Compound; Case; Theory; Ionization energy of occupied level 1, counted from the highest, degenerate levels grouped [eV]; Ionization energy of occupied level 2, counted from the highest, degenerate levels grouped [eV]; Ionization energy of occupied level 3, counted from the highest, degenerate levels grouped [eV]; Ionization energy of occupied level 4, counted from the highest, degenerate levels grouped [eV]; Ionization energy of occupied level 5, counted from the highest, degenerate levels grouped [eV]; Ionization energy of occupied level 6, counted from the highest, degenerate levels grouped [eV]
gaseous CF3SF5; name: trifluoromethylsulfur pentafluoride; G0W0@ωB97X-D3(BJ)//ωB97X-D3(BJ); 14.1; 15.8; 16.5; 16.9; 18.0; 18.9